{"compound": "quartz (silicon dioxide)", "space_group": "P3_221", "system": "S_O-N_O complex, charge +1, atom: N with 1 S at 1.74 Å and 2 Si at 1.76 to 1.77 Å, part of the defect", "method": "DFT-r2SCAN", "Bader charge of N (ground state) [e]": -1.76}
{"compound": "Li2 Tl1", "space_group": "Cmcm", "system": "after r2SCAN structural relaxation, unit cell with a < c < b", "method": "DFT-PBEsol", "ballistic conductance per area (across the (111) plane) [×10¹⁵ S/m²]": 0.546}
{"compound": "Al2O3 bulk", "space_group": "R-3c", "system": "etch reaction 1/2 Al2O3(s) + 3 Hdmae(g) → Al(dmae)3(g) + 1.5 H2O(g) (dmae = 2-dimethylaminoethoxide)", "method": "r2SCAN+rVV10", "overall reaction energy per atom removed [eV]": 0.67}
{"compound": "Nb_3 cluster adsorbed on Cu(111)", "system": "lowest-energy structure found, unreacted with the surface", "method": "DFT-PBEsol", "remark": "the same calculation in r2SCAN+rVV10 missed its lab check", "binding energy per atom against isolated adatoms (positive if bound) [eV]": 1.89, "energy to detach one atom as an isolated adatom [eV]": 2.63, "energy per atom relative to the bulk metal [eV]": 1.86}
{"compound": "strontium-doped Hf0.5Zr0.5O2 in the polar Pca2_1 phase, Sr on 3.12% of cation sites with compensating V_O on 1.56% of O sites", "system": "fully relaxed, one Zr16Hf15SrO63 special quasirandom structure (SQS), single-domain, x_1 along the long axis and x_3 along P, with P referenced to fluorite", "method": "DFT-PBEsol", "remark": "not checked against measurements", "piezoelectric constant e33 [C/m²]": -1.39, "piezoelectric constant e31 [C/m²]": -1.38, "piezoelectric constant e32 [C/m²]": -1.64, "piezoelectric constant e15 [C/m²]": -0.23, "piezoelectric constant e24 [C/m²]": 0.65}
{"compound": "aqueous oxidation of the Si-Si bond of Si(SiH3)(OH)2-SiH3 (a cluster model of silicon) by H2O2 with H3O⁺", "system": "multi-step oxidation pathway, 3 extra explicit waters, 1 mol L⁻¹ pre-associated etchant", "method": "LC-ωPBE-D3(BJ)/SMD//B3LYP-D4", "remark": "this method missed its lab check", "Gibbs energy of the reactant complex relative to the separated reactants (25 °C) [kJ/mol]": 5.1, "Gibbs energy of the intermediate relative to the separated reactants (adduct, 25 °C) [kJ/mol]": 54.5, "Gibbs energy of the second transition state relative to the separated reactants (Si-O forms, Si-Si breaks, O-O breaks and 3 H transfers, 25 °C) [kJ/mol]": 106.6, "Gibbs energy of the product complex relative to the separated reactants (25 °C) [kJ/mol]": -531.6}
{"compound": "shorted capacitor of wurtzite Al0.67Sc0.33N (0001) on Pt(111) and under Al(111)", "system": "8 cation planes thick, ordered alloy with zigzag chains of the rarer cation, fcc Pt and fcc Al strained to fit the film, abrupt single-domain model, polarized toward the top interface", "method": "spin-polarized r2SCAN+rVV10 on geometries relaxed without spin", "remark": "the same calculation in HSE06 missed its lab check", "electron barrier (interface that the polarization points away from) [eV]": 1.73, "electron barrier (interface that the polarization points toward) [eV]": 1.02, "hole barrier (interface that the polarization points away from) [eV]": 1.38, "hole barrier (interface that the polarization points toward) [eV]": 2.08}
{"compound": "gaseous GaH3(AsH3)", "system": "name: (arsine)trihydridogallium", "method": "binary-encounter-Bethe (BEB) theory on Hartree-Fock orbitals with an ωB97M-V threshold", "remark": "not checked against measurements", "total electron-impact ionization cross section at 12 eV [Å²]": 0.625, "total electron-impact ionization cross section at 15 eV [Å²]": 1.93, "total electron-impact ionization cross section at 20 eV [Å²]": 4.37, "total electron-impact ionization cross section at 30 eV [Å²]": 7.32, "total electron-impact ionization cross section at 50 eV [Å²]": 9.29, "total electron-impact ionization cross section at 70 eV [Å²]": 9.44}
{"compound": "decomposition of the BO adsorbate to B and O adatoms on ruthenium (0001)", "method": "RPBE//rev-vdW-DF2", "activation barrier from the adsorbed reactant [eV]": 2.03}
{"compound": "hydroxyl-covered wurtzite-type ZnO(0001) bearing 5.6 bridge-bonded OH groups per square nanometer", "system": "surface Zn atom (bonded to 3 O, and to Cl of the adsorbate; 1.4 Å below the adsorbate-free surface's top heavy atom) beside intact adsorbed MoO2Cl2, at a coverage of 0.92/nm²", "method": "r2SCAN on r2SCAN+rVV10 geometries", "remark": "the slab has an unscreened polarization field; partly dissociated, with a bond stretched by over 18%; a bond of the surface opens", "Bader charge of Zn (ground state) [e]": 1.24, "Bader charge of Zn (with the core hole, counting its charge) [e]": 1.82}
{"compound": "cyclo[CCHCHCHCHCHCHCH] adsorbate on the Al-terminated θ-CuAl2(001) facet", "method": "rev-vdW-DF2", "shortest bond from adsorbate C to surface Al [Å]": 2.08, "longest C-C bond length within the adsorbate [Å]": 1.44}
{"compound": "Zr impurity replacing Hf at the 180° DW on (110) in the polar o-phase (Pca2_1) of Hf0.5Zr0.5O2", "system": "with the tetragonal pattern reversed and the polar layers in register, cations ordered in planes that alternate along c, charge 0, defect at (0, 0, 0) of the non-polar parent's cell, one defect per 74 Å² of wall, wall moving with oxygen crossing the cation plane", "method": "LDA on r2SCAN+rVV10 geometries", "remark": "not checked against measurements; depends on the cell's width", "barrier for the wall to step through the defect (easier direction) [eV]": 0.210, "barrier for the wall to step through the defect (harder direction) [eV]": 0.210, "highest overall climb for the wall to pass the defect (easier direction) [eV]": 0.258, "highest overall climb for the wall to pass the defect (harder direction) [eV]": 0.259, "barrier for the same area of wall without the defect [eV]": 0.257}
{"compound": "gas-phase reaction AlMe2F → AlMeF + Me", "method": "ωB97M-V//PBE0-D3(BJ)", "remark": "not checked against measurements", "bond dissociation enthalpy at 298 K [kJ/mol]": 357.6, "Gibbs energy of reaction at 298 K and 1 bar [kJ/mol]": 315, "Gibbs energy of reaction at 500 K and 1 bar [kJ/mol]": 284, "Gibbs energy of reaction at 700 K and 1 bar [kJ/mol]": 254}
{"compound": "gas-phase EI fragmentation pathway CuHCl + e⁻ → CuH + Cl⁺ + 2e⁻", "method": "B2GP-PLYP-D3(BJ)//ωB97X-D3(BJ)", "remark": "not checked against measurements; the double hybrid and the other functionals disagree", "thermochemical threshold energy at 0 K [eV]": 14.78}
{"compound": "amorphous In-Zn oxide (In:Zn = 1:3)", "system": "defect-free, quenched sample 1", "method": "r2SCAN ΔSCF", "remark": "such values missed their lab check; a learned potential made the glass", "change in the mean binding-energy difference O 1s less In 3d (relative to crystalline In2O3) [eV]": 0.01, "change in the mean binding-energy difference O 1s less Zn 2p (relative to crystalline ZnO) [eV]": -0.57}
{"compound": "amorphous InGaZnO4 of low density (5.24 g/cm³)", "system": "Ga atom (bonded to 4 O at 1.85 to 1.88 Å), defect-free, quenched sample 8", "method": "r2SCAN with semicore states", "remark": "such values missed their lab check; a learned potential made the glass", "quadrupole coupling C_Q of ⁷¹Ga [MHz]": -7.5}
{"compound": "Mo", "space_group": "Im-3m", "system": "H migration by the interstitial mechanism, path: the lowest for long-range travel", "method": "RPBE", "migration barrier [eV]": 0.16}
{"compound": "heavily tin-doped GaAs (F-43m, 1.4×10²¹ dopant atoms/cm³ on 6.25% of the gallium sites)", "system": "periodically repeated neutral dopants, lattice constants fixed at the undoped r2SCAN values, no SOC", "method": "TASK on r2SCAN geometries", "remark": "not checked against measurements", "dopant scattering potential for electrons (rms matrix element times cell volume, between states 1.11 Å⁻¹ apart and 0.41 eV from the band edge) [eV Å³]": 66}
{"compound": "freestanding (110)-oriented ZrO2 thin film 8 cation layers thick, cut from the ferroelectric orthorhombic Pca2_1 phase", "system": "top and bottom surfaces each losing 3 O per 37 Å² cell and gaining 2 F per O lost, polar direction c", "method": "r2SCAN+rVV10", "remark": "not checked against measurements; it may have no barrier to the lower form; only metastable", "mean bond length of O bound to 3 cations (at the face with the lower vacuum level) [Å]": 2.04, "mean Bader charge of O bound to 3 cations (at the face with the lower vacuum level) [e]": -1.30}
{"compound": "clean cobalt (0001) surface", "system": "reaction [C5H7O2]* + MoCl5 → Cl* + [C5H7O2]MoCl4* at a full inhibitor layer of acetylacetone (enol) (bound by Hacac → C5H7O2* + ½ H2; 2.7 per nm²), surface cell area 1.47 nm²", "method": "optB88-vdW//r2SCAN+rVV10", "remark": "not checked against measurements", "reaction energy (from the separated reactants to the adsorbed products) [eV]": -1.49}
{"compound": "bare RuAl(110)", "system": "surface Ru atom (bonded to 6 Al and 4 Ru, and to 2 C of the adsorbate; 0.2 Å above the adsorbate-free surface's top heavy atom) beside intact adsorbed W(CO)6, coverage 1.00 per nm²", "method": "PBEsol ΔSCF on r2SCAN+rVV10 geometries", "remark": "its lab check passed, but had no case like this; at best metastable, as a reacted form is lower", "core-level Ru 3d5/2 binding-energy shift (relative to the substrate's own line) [eV]": 0.56}
{"compound": "amorphous In-Ga-Zn-O (In:Ga:Zn = 10:1:1)", "system": "O atom (bonded to 2 In and 1 Zn; 3.04 Å from the defect) at interstitial H (charge -1; as H on metal; nearest metals In at 1.7 Å, In at 2.2 Å, Zn at 2.3 Å, Zn at 3.4 Å and In at 3.5 Å)", "method": "DFT-r2SCAN", "remark": "not checked against measurements; a learned potential made the glass; usually not the lowest form at this charge; includes a lasting rearrangement of the glass; without the cell's charged background, about 0.2 eV higher per unit of positive charge; with the core hole its sign may differ", "initial-state O 1s binding-energy shift (relative to its element's mean in the defect-free film) [eV]": -0.24, "initial-state O 1s binding-energy shift (relative to the same atom without the defect) [eV]": 0.23}
{"compound": "NiH", "space_group": "Fm-3m", "method": "r2SCAN+rVV10//rev-vdW-DF2", "remark": "not checked against measurements", "harmonic enthalpy of formation at 298 K (from solid Ni and H2 gas at 1 bar) [eV/atom]": -0.048}
{"compound": "zinc blende GaN co-doped with 4.17% Zn and 4.17% Zr on the cation sites", "system": "fully relaxed, single Ga44Zn2Zr2N48 SQS", "method": "HSE06 on r2SCAN+rVV10 geometries", "remark": "not checked against measurements", "energy relative to the wurtzite phase [meV per formula unit]": 31.2}